Q: What does DD-PBE0 on HSE06 geometries give for the phosphorus-vacancy pair (P_Ge–V_Ge) in Ge (at the measured lattice, charge 0, spin 1/2, about Cs symmetry, nucleus: Ge with 4 Ge at 2.44 to 2.48 Å, 2.48 Å from the atom with the most spin, mean of 2 alike) (remark: probably depends on the cell's size; sensitive to the k-mesh; rough, as it's sensitive to the k-mesh; the isotropic part lacks core polarization)?
A: The a_iso(⁷³Ge) is -6.76 MHz and the ⁷³Ge anisotropic hf coupling A_aniso (A∥ = A_iso + 2A_aniso) is -2.11 MHz.

Task: estimate the r2SCAN on HSE06 geometries result for a vanadium atom occupying a germanium lattice site in rutile GeO2 in #136 (charge 0, spin 1/2, about D2h symmetry, nucleus: Ge with 6 O at 1.87 to 1.92 Å, 2.89 Å from the atom with the most spin, mean of 2 alike) (remark: the isotropic part lacks core polarization).
Answer: a_iso(⁷³Ge) -36.2 MHz and ⁷³Ge anisotropic hf coupling A_aniso (A∥ = A_iso + 2A_aniso) -0.48 MHz